Relaxed structures from a DFT study of N on C's site at the C core of the 90° Shockley partial in SiC (F-43m)

They can include metastable forms and reference structures, such as a clean host or a free molecule. Learned potentials proposed many of the starting structures, and made any amorphous part.

The defect in the dipole's cell (C287NSi288, charge +1), relaxed in r2SCAN:
576
Lattice="15.0888 -15.1411 0.0158 16.9147 15.1411 -0.0209 0 0 12.3218" pbc="T T T"
Si 17.458 -12.286 0.011
C 12.054 -10.415 0.009
Si 13.837 -9.778 0.009
C 8.443 -7.882 0.016
C 13.824 -7.882 0.006
Si 15.608 -7.255 0.006
C 15.648 -5.363 0.005
C 20.927 -5.382 0.008
Si 22.696 -4.792 0.029
Si 6.601 -4.694 0.011
Si 17.432 -4.735 0.004
C 22.756 -2.904 0.01
C 27.837 -2.917 0.004
C 6.524 -2.803 0.006
C 12.197 -2.822 0
Si 2.873 -2.196 0.011
Si 14.034 -2.196 0.003
C 2.614 -0.308 0.032
C 14.294 -0.313 0.004
Si 0.81 0.321 0.004
Si 6.05 0.361 0.017
C 16.277 2.211 -0.002
C 27.266 2.156 0.003
Si 18.077 2.844 -0.005
Si 29.045 2.831 -0.008
Si 12.823 2.899 0
C 18.153 4.733 0.001
C 23.55 4.678 0.027
C 12.866 4.766 0.006
Si 25.352 5.332 0.004
Si 14.629 5.378 0.003
Si 19.949 5.354 0.004
C 9.337 7.25 -0.006
C 14.635 7.255 0.006
C 19.967 7.251 0.002
Si 11.105 7.85 0.019
Si 16.401 7.888 0
Si 21.756 7.888 0.006
C 11.08 9.715 0.047
C 16.362 9.774 -0.004
C 21.731 9.789 -0.004
Si 12.829 10.354 0.005
Si 18.127 10.409 -0.007
C 18.028 12.298 -0.015
Si 10.913 0.502 0.138
Si 23.545 2.754 0.063
Si 24.527 -2.32 0.175
C 25.055 -0.501 0.604
Si 8.813 0.506 1.166
C 26.589 -0.494 1.314
C 9.411 -2.731 1.449
C 13.051 -12.935 1.545
Si 14.814 -12.296 1.55
C 14.738 -10.406 1.548
C 20.03 -10.367 1.53
Si 16.506 -9.773 1.547
C 11.131 -7.886 1.546
C 16.492 -7.885 1.545
C 21.775 -7.882 1.538
Si 12.931 -7.253 1.548
Si 18.26 -7.253 1.545
C 12.969 -5.351 1.547
C 18.293 -5.37 1.544
C 7.551 -5.297 1.547
Si 20.064 -4.757 1.548
Si 9.368 -4.66 1.508
Si 14.773 -4.729 1.546
C 20.153 -2.871 1.538
C 14.884 -2.836 1.547
Si 16.7 -2.204 1.539
Si 11.339 -2.15 1.527
C 22.173 -0.386 1.488
C 16.938 -0.318 1.526
Si 18.759 0.311 1.5
Si 30.173 0.312 1.51
C 3.26 2.229 1.533
C 13.647 2.221 1.541
C 18.961 2.197 1.528
C 8.448 2.321 1.466
Si 20.794 2.803 1.534
Si 4.981 2.902 1.516
Si 10.198 2.949 1.524
Si 15.424 2.851 1.541
C 15.495 4.737 1.543
C 20.847 4.706 1.542
C 26.244 4.666 1.538
C 10.218 4.8 1.537
Si 6.695 5.4 1.508
Si 11.988 5.381 1.545
Si 17.274 5.368 1.541
C 17.29 7.259 1.541
C 22.668 7.251 1.548
Si 13.748 7.873 1.547
Si 19.071 7.89 1.54
C 13.711 9.75 1.549
C 19.04 9.786 1.536
Si 15.462 10.395 1.536
Si 20.821 10.43 1.535
C 15.366 12.28 1.523
Si 17.107 12.93 1.523
C 16.884 14.821 1.518
Si 11.133 -9.802 1.551
Si 23.545 -7.295 1.551
Si 7.546 -7.23 1.559
C 23.542 -5.445 1.558
Si 25.293 -4.84 1.627
C 3.823 -2.814 1.555
Si 21.922 -2.271 1.554
Si 26.966 -2.328 1.556
Si 5.609 -2.144 1.568
C 5.335 -0.257 1.613
C 11.756 -0.297 1.59
Si 3.479 0.342 1.564
Si 13.5 0.33 1.559
Si 26.271 2.73 1.551
Si 22.655 5.328 1.566
C 11.987 7.245 1.557
C 25.262 -2.996 1.715
C 24.384 2.106 1.655
Si 23.922 0.235 1.868
C 9.091 -0.275 2.893
Si 8.601 -2.103 3.021
C 29.276 -0.336 3.01
Si 21.341 0.269 3.019
Si 27.404 0.267 2.963
Si 7.577 2.947 3.014
C 7.579 4.803 3.042
C 15.714 -12.927 3.088
Si 17.464 -12.288 3.092
C 12.051 -10.421 3.088
C 17.395 -10.403 3.087
Si 13.835 -9.782 3.087
Si 19.148 -9.763 3.081
C 8.443 -7.883 3.096
C 13.824 -7.886 3.086
C 19.131 -7.889 3.083
Si 15.608 -7.257 3.085
Si 20.893 -7.277 3.08
Si 10.238 -7.229 3.084
C 15.647 -5.366 3.084
C 20.904 -5.418 3.085
C 10.259 -5.301 3.071
Si 22.668 -4.848 3.092
Si 12.082 -4.703 3.087
Si 17.43 -4.736 3.083
Si 6.653 -4.637 3.093
C 22.678 -3.021 3.088
C 27.845 -2.903 3.103
C 12.168 -2.804 3.096
C 17.539 -2.848 3.08
C 6.646 -2.669 3.091
Si 2.865 -2.199 3.088
Si 14.027 -2.19 3.091
Si 19.325 -2.223 3.077
C 2.621 -0.307 3.087
C 14.298 -0.307 3.112
C 19.549 -0.337 3.056
Si 0.821 0.322 3.07
Si 10.863 0.349 3.092
Si 16.104 0.324 3.086
C 11.013 2.241 3.06
C 16.286 2.211 3.078
C 21.66 2.153 3.096
C 27.243 2.164 3.064
C 5.822 2.352 3.068
Si 18.086 2.841 3.074
Si 29.034 2.821 3.06
Si 12.788 2.856 3.076
C 12.845 4.737 3.084
C 18.159 4.733 3.078
C 23.547 4.681 3.128
Si 25.354 5.33 3.086
Si 9.341 5.4 3.074
Si 14.617 5.363 3.082
Si 19.957 5.356 3.082
C 14.627 7.245 3.086
C 9.337 7.255 3.083
C 19.977 7.262 3.08
Si 11.107 7.846 3.103
Si 16.396 7.882 3.081
Si 21.772 7.905 3.084
C 11.089 9.7 3.13
C 16.357 9.77 3.077
C 21.762 9.828 3.075
Si 12.827 10.358 3.095
Si 18.123 10.406 3.074
C 18.022 12.295 3.064
Si 14.464 12.917 3.056
Si 6.013 0.501 3.215
Si 23.534 2.76 3.184
Si 24.359 -2.346 3.267
C 23.846 -0.515 3.73
Si 8.106 0.511 4.251
C 22.307 -0.505 4.405
C 26.733 -0.38 4.547
C 8.437 2.323 4.55
C 13.038 -12.939 4.622
Si 14.809 -12.301 4.627
C 14.734 -10.41 4.628
C 20.029 -10.363 4.63
Si 11.151 -9.779 4.629
Si 16.503 -9.776 4.627
C 11.141 -7.872 4.623
C 16.489 -7.888 4.626
C 21.777 -7.88 4.621
Si 18.257 -7.257 4.622
Si 23.545 -7.285 4.637
Si 7.545 -7.231 4.637
Si 12.936 -7.247 4.625
C 12.974 -5.351 4.622
C 18.288 -5.376 4.624
C 23.543 -5.427 4.646
C 7.55 -5.301 4.633
Si 20.058 -4.77 4.621
Si 9.366 -4.662 4.623
Si 14.777 -4.729 4.624
C 20.139 -2.895 4.623
C 3.806 -2.832 4.623
C 14.891 -2.84 4.626
C 9.404 -2.733 4.619
Si 21.904 -2.328 4.608
Si 26.96 -2.271 4.632
Si 16.702 -2.204 4.622
Si 5.575 -2.145 4.628
C 16.942 -0.319 4.622
Si 3.417 0.334 4.646
Si 13.435 0.341 4.647
Si 18.742 0.315 4.603
Si 30.153 0.31 4.57
C 3.253 2.229 4.622
C 13.635 2.222 4.621
C 18.95 2.202 4.618
Si 15.421 2.847 4.617
Si 20.775 2.817 4.621
Si 26.341 2.81 4.636
Si 4.977 2.908 4.62
Si 10.192 2.903 4.599
C 15.492 4.735 4.621
C 20.841 4.716 4.628
C 26.28 4.712 4.621
C 10.213 4.772 4.61
Si 22.648 5.341 4.648
Si 6.697 5.398 4.593
Si 11.983 5.371 4.627
Si 17.274 5.365 4.619
C 11.985 7.238 4.64
C 17.289 7.255 4.62
C 22.665 7.257 4.63
Si 13.747 7.867 4.628
Si 19.07 7.886 4.62
C 13.713 9.742 4.629
C 19.036 9.779 4.613
Si 15.462 10.396 4.616
Si 20.815 10.421 4.614
C 15.364 12.286 4.603
Si 17.108 12.931 4.602
C 16.886 14.824 4.584
Si 25.301 -4.827 4.684
C 25.275 -2.975 4.741
Si 11.296 -2.152 4.651
C 5.162 -0.282 4.682
C 11.576 -0.267 4.694
C 24.558 2.142 4.74
Si 24.991 0.264 4.947
C 7.826 -0.283 5.961
Si 21.513 0.256 6.045
Si 8.32 -2.137 6.093
C 19.638 -0.34 6.105
C 29.359 -0.34 6.126
Si 27.569 0.265 6.08
C 21.692 2.149 6.142
C 5.873 2.258 6.145
Si 7.587 2.935 6.102
C 7.578 4.793 6.129
Si 9.342 5.39 6.15
C 18.028 12.298 6.146
Si 14.467 12.908 6.145
C 15.708 -12.927 6.17
Si 17.458 -12.286 6.172
C 12.055 -10.414 6.171
C 17.395 -10.397 6.168
Si 13.838 -9.777 6.17
Si 19.147 -9.745 6.162
C 8.444 -7.881 6.177
C 13.825 -7.882 6.167
C 19.137 -7.869 6.163
Si 15.609 -7.254 6.167
Si 20.904 -7.258 6.16
Si 10.242 -7.239 6.164
C 15.648 -5.362 6.167
C 20.927 -5.382 6.166
C 10.273 -5.327 6.151
Si 22.695 -4.792 6.177
Si 6.601 -4.694 6.172
Si 12.091 -4.714 6.162
Si 17.433 -4.735 6.164
C 22.756 -2.905 6.198
C 27.835 -2.917 6.173
C 6.524 -2.803 6.167
C 12.197 -2.822 6.161
C 17.549 -2.845 6.167
Si 2.873 -2.196 6.172
Si 14.034 -2.196 6.163
Si 19.342 -2.219 6.152
C 2.614 -0.308 6.193
C 14.295 -0.313 6.164
Si 0.81 0.321 6.165
Si 16.091 0.324 6.152
Si 6.05 0.361 6.178
C 16.278 2.211 6.159
C 27.268 2.158 6.166
C 11.07 2.349 6.153
Si 18.078 2.844 6.155
Si 23.545 2.757 6.224
Si 29.046 2.831 6.154
Si 12.823 2.899 6.16
C 18.153 4.733 6.161
C 23.549 4.68 6.189
C 12.866 4.766 6.166
Si 25.353 5.333 6.165
Si 14.629 5.378 6.163
Si 19.95 5.354 6.165
C 9.337 7.251 6.162
C 14.635 7.256 6.167
C 19.967 7.251 6.163
Si 11.105 7.852 6.182
Si 16.401 7.887 6.16
Si 21.756 7.888 6.167
C 11.078 9.718 6.211
C 16.362 9.774 6.157
C 21.731 9.789 6.157
Si 12.828 10.355 6.168
Si 18.128 10.409 6.153
Si 24.526 -2.317 6.325
Si 10.913 0.502 6.299
C 25.056 -0.5 6.761
Si 8.813 0.506 7.327
C 26.588 -0.493 7.476
C 9.411 -2.731 7.61
C 8.448 2.321 7.627
C 13.052 -12.935 7.707
Si 14.816 -12.295 7.711
C 14.739 -10.405 7.709
C 20.031 -10.364 7.691
Si 11.133 -9.802 7.712
Si 16.507 -9.771 7.708
C 11.131 -7.885 7.708
C 16.494 -7.883 7.707
C 21.776 -7.876 7.699
Si 12.931 -7.252 7.708
Si 18.262 -7.252 7.704
Si 23.544 -7.291 7.715
Si 7.546 -7.23 7.72
C 12.969 -5.351 7.708
C 18.297 -5.367 7.706
C 23.536 -5.422 7.729
C 7.551 -5.297 7.708
Si 20.066 -4.758 7.701
Si 9.368 -4.66 7.669
Si 14.773 -4.729 7.707
C 20.17 -2.872 7.716
C 3.824 -2.813 7.716
C 14.883 -2.836 7.709
Si 21.916 -2.261 7.692
Si 26.961 -2.326 7.72
Si 11.338 -2.15 7.687
Si 16.696 -2.202 7.701
Si 5.61 -2.144 7.729
C 22.178 -0.397 7.66
C 16.936 -0.317 7.687
Si 3.48 0.343 7.724
Si 13.499 0.33 7.72
Si 18.756 0.314 7.658
Si 30.174 0.313 7.671
C 3.26 2.23 7.694
C 13.647 2.221 7.702
C 18.96 2.199 7.689
Si 26.274 2.73 7.712
Si 20.792 2.805 7.694
Si 4.982 2.904 7.677
Si 10.199 2.948 7.686
Si 15.423 2.851 7.701
C 15.495 4.737 7.703
C 20.847 4.707 7.704
C 26.244 4.666 7.699
C 10.219 4.799 7.7
Si 22.654 5.329 7.728
Si 6.696 5.402 7.668
Si 11.989 5.38 7.706
Si 17.274 5.369 7.702
C 11.988 7.245 7.718
C 17.29 7.259 7.702
C 22.668 7.251 7.71
Si 13.749 7.872 7.708
Si 19.071 7.891 7.701
C 13.713 9.749 7.71
C 19.04 9.786 7.696
Si 15.464 10.395 7.697
Si 20.821 10.431 7.696
C 15.367 12.28 7.685
Si 17.108 12.93 7.684
C 16.885 14.821 7.679
Si 25.297 -4.839 7.788
C 5.335 -0.256 7.774
C 11.756 -0.298 7.75
C 24.383 2.105 7.818
C 25.238 -2.991 7.887
Si 23.928 0.238 8.022
C 9.092 -0.275 9.054
Si 27.404 0.268 9.124
C 15.715 -12.925 9.249
C 12.051 -10.421 9.249
C 17.397 -10.399 9.248
Si 13.835 -9.781 9.248
Si 19.152 -9.759 9.242
C 13.825 -7.886 9.247
C 19.137 -7.879 9.244
Si 15.608 -7.256 9.246
Si 20.9 -7.273 9.242
Si 10.237 -7.23 9.245
C 15.649 -5.365 9.245
C 20.916 -5.394 9.247
C 10.258 -5.302 9.232
Si 12.082 -4.703 9.248
Si 17.431 -4.735 9.244
C 17.54 -2.847 9.242
Si 2.866 -2.198 9.249
Si 19.32 -2.218 9.239
Si 8.601 -2.103 9.182
C 2.622 -0.307 9.248
C 19.545 -0.335 9.217
C 29.275 -0.336 9.171
Si 0.822 0.323 9.231
Si 16.101 0.326 9.247
Si 21.332 0.272 9.177
C 11.014 2.24 9.221
C 16.284 2.212 9.239
C 27.244 2.163 9.225
C 5.822 2.353 9.229
Si 18.084 2.842 9.234
Si 29.035 2.821 9.221
Si 7.577 2.948 9.175
Si 12.789 2.855 9.237
C 12.846 4.736 9.245
C 18.159 4.735 9.239
C 7.579 4.805 9.203
Si 25.353 5.329 9.247
Si 9.342 5.4 9.234
Si 14.618 5.363 9.243
Si 19.956 5.358 9.243
C 14.629 7.245 9.246
C 9.337 7.259 9.243
C 19.977 7.263 9.241
Si 16.397 7.882 9.242
Si 21.772 7.905 9.246
C 16.359 9.77 9.238
C 21.762 9.828 9.236
Si 18.124 10.406 9.234
C 18.024 12.295 9.225
Si 14.465 12.917 9.216
Si 17.466 -12.285 9.253
C 8.443 -7.884 9.257
Si 22.672 -4.857 9.257
Si 6.653 -4.637 9.254
N 22.688 -3.017 9.262
C 27.843 -2.904 9.262
C 12.166 -2.804 9.257
C 6.646 -2.669 9.252
Si 14.024 -2.19 9.251
C 14.297 -0.307 9.272
Si 10.863 0.348 9.253
C 21.658 2.15 9.257
Si 23.532 2.759 9.345
C 23.546 4.679 9.289
Si 11.11 7.844 9.263
C 11.091 9.7 9.29
Si 12.831 10.356 9.255
Si 24.373 -2.338 9.43
Si 6.013 0.501 9.376
C 23.839 -0.538 9.886
Si 8.106 0.511 10.411
C 22.303 -0.526 10.546
C 26.729 -0.383 10.706
Si 30.153 0.31 10.731
C 8.437 2.323 10.71
C 16.887 14.824 10.744
C 13.038 -12.938 10.783
Si 14.81 -12.3 10.788
C 14.735 -10.409 10.789
C 20.03 -10.361 10.791
Si 11.15 -9.781 10.79
Si 16.504 -9.774 10.788
C 11.141 -7.873 10.784
C 16.49 -7.886 10.787
C 21.778 -7.875 10.782
Si 18.258 -7.256 10.785
Si 23.545 -7.283 10.796
Si 7.544 -7.231 10.798
Si 12.936 -7.248 10.786
C 12.974 -5.351 10.783
C 18.291 -5.375 10.784
C 23.541 -5.408 10.799
C 7.55 -5.301 10.794
Si 20.058 -4.773 10.791
Si 25.31 -4.831 10.845
Si 9.365 -4.662 10.784
Si 14.776 -4.729 10.785
C 20.155 -2.898 10.769
C 3.806 -2.832 10.784
C 14.889 -2.84 10.785
C 9.403 -2.734 10.78
Si 21.9 -2.321 10.79
Si 26.96 -2.272 10.79
Si 11.295 -2.152 10.812
Si 16.697 -2.203 10.782
Si 5.575 -2.145 10.789
C 5.163 -0.282 10.843
C 16.939 -0.318 10.782
Si 3.418 0.335 10.807
Si 13.435 0.341 10.809
Si 18.737 0.318 10.764
C 3.254 2.23 10.783
C 13.635 2.222 10.782
C 18.948 2.204 10.778
Si 15.421 2.848 10.779
Si 20.772 2.819 10.781
Si 26.34 2.806 10.796
Si 4.978 2.909 10.781
Si 10.193 2.902 10.759
C 15.492 4.735 10.783
C 20.84 4.717 10.787
C 26.278 4.709 10.782
C 10.214 4.771 10.769
Si 22.647 5.341 10.809
Si 6.698 5.4 10.754
Si 11.984 5.37 10.787
Si 17.274 5.365 10.78
C 11.986 7.237 10.799
C 17.289 7.255 10.781
C 22.665 7.257 10.791
Si 13.749 7.866 10.788
Si 19.07 7.886 10.781
C 13.715 9.741 10.789
C 19.036 9.779 10.774
Si 15.463 10.396 10.777
Si 20.815 10.421 10.775
C 15.366 12.286 10.762
Si 17.109 12.932 10.762
C 25.263 -2.978 10.894
C 11.576 -0.267 10.856
C 24.553 2.131 10.896
Si 24.988 0.254 11.113
C 7.826 -0.283 12.122
Si 21.505 0.259 12.216
Si 27.567 0.264 12.242
C 15.708 -12.927 12.331
C 17.394 -10.397 12.329
Si 19.147 -9.745 12.324
C 19.137 -7.869 12.325
Si 20.904 -7.259 12.326
Si 10.242 -7.239 12.325
C 10.273 -5.327 12.312
Si 12.091 -4.714 12.323
C 17.548 -2.845 12.318
Si 19.341 -2.221 12.315
Si 8.32 -2.137 12.254
C 19.635 -0.341 12.261
C 29.358 -0.34 12.285
Si 16.091 0.324 12.314
C 21.69 2.151 12.295
C 5.873 2.258 12.305
C 11.07 2.349 12.314
Si 7.587 2.934 12.263
C 7.578 4.793 12.288
Si 9.342 5.389 12.307
Si 14.468 12.908 12.302
